Calculated properties

Compound & Space group & Case & Method & Result \\
\hline
SrBr$_2$O$_4$ & #70 & gap: HSE06, wavelength: 589, thickness: 500 & r2SCAN with independent particles and HSE06's gap & IPA optical dielectric constant 3.67 \\
GaScOBr$_2$ & #63 & - & r2SCAN+rVV10 with independent particles and HSE06's gap & IPA optical dielectric constant 4.75; Abbe coefficient 15.3; difference in optical absorption threshold between polarizations 0.20 eV; theoretical maximum solar cell efficiency for a film 500 nm thick 0.5 %; abs. coeff. (589 nm) 0.00 per μm \\
Li$_2$RbSb & #59 & gap: own, wavelength: 589, thickness: 500 & r2SCAN with independent particles and r2SCAN's gap & IPA optical dielectric constant 6.23 \\
CuP$_4$S$_3$Br & #2 & - & r2SCAN+rVV10 with independent particles and HSE06's gap & IPA optical dielectric constant 5.89; Abbe coefficient 12.5; difference in optical absorption threshold between polarizations 0.13 eV; theoretical maximum solar cell efficiency for a film 500 nm thick 3.0 %; abs. coeff. (589 nm) 0.00 per μm \\